Simulation summary

bare (001) surface of C54-TiSi2, N atom (bonded to 3 C, and to Ti of the surface) of intact adsorbed NMe3, θ = 0.64 nm⁻² | r2SCAN+rVV10 (remark: the thin slab distorts; the surface is metastable, as it has a lower form) | bond distance R(N–C): 1.48 Å | length of the N-Ti bond to the substrate: 2.40 Å | height above the topmost non-hydrogen atom of the adsorbate-free surface: 2.5 Å
amorphous In-Ga-Zn-O (In:Ga:Zn = 2:2:1), In atom (bonded to 6 O; to 5 O without the defect; 2.73 Å from the defect) at interstitial H (charge -1; as a hydroxyl; nearest metals Zn at 2.5 Å, In at 2.7 Å, Zn at 2.7 Å, In at 3.0 Å and Ga at 3.1 Å) | r²SCAN (remark: such values missed their lab check, which had only other elements; a learned potential made the glass; metals trap two of the electrons, and in HSE06 such forms are almost never as stable as charge +1; the sign means little, as η is near 1) | ¹¹⁵In quadrupolar coupling constant C_Q: 171 MHz | quadrupolar asymmetry: 0.93
gaseous NiF(acac), name: (acetylacetonato)fluoronickel | ωB97M-V//ωB97X-D3(BJ) | Ni 3d AO contribution to the excess-electron MO (optimized anion): 80 % | Ni 4s AO contribution to the excess-electron MO (optimized anion): 17 % | r_rms of the extra electron's orbital in the relaxed anion: 1.1 Å
amorphous SiO2 with 4.1 OH per 100 Å² of surface, Mo(CO)6 adsorbed on a full inhibitor layer of butyl(dimethylamino)dimethylsilane (bound by SiMe2(nBu)(NMe2) + H* → SiC6H15* + C2H7N; 2.1 per nm²), less one molecule per cell,, cell footprint 1.45 nm² | optB88-vdW//r2SCAN+rVV10 (remark: not checked against measurements; one patch of a glass that a learned potential made; the slab has a lower form) | molecular adsorption energy (negative if bound): -0.76 eV